Computed values

Within r²SCAN on HSE06 geometries, B on Al's site next to a vacancy of Al in wurtzite AlN [P63mc] (charge -1, spin 1, about C1 symmetry, nucleus: Al with 4 N at 1.87 to 1.93 Å, 3.02 Å from the atom with the most spin) is found to have an e²qQ/h of ²⁷Al of 5.26 MHz and a Voronoi spin population of the atom of -0.002 electrons.

Within r²SCAN on HSE06 geometries, an aluminum vacancy complexed with a hafnium-on-aluminum substitution in θ-Al2O3 (charge -1, spin 1/2, on the Al site with 4 O at a mean 1.77 Å and the Al site with 6 O at a mean 1.93 Å, about Cs symmetry, nucleus: Al with 6 O at 1.84 to 1.97 Å, part of the defect, 3.48 Å from the atom with the most spin) is found to have an e²qQ/h of ²⁷Al of 3.64 MHz and a Voronoi spin population of the atom of 0.000 electrons.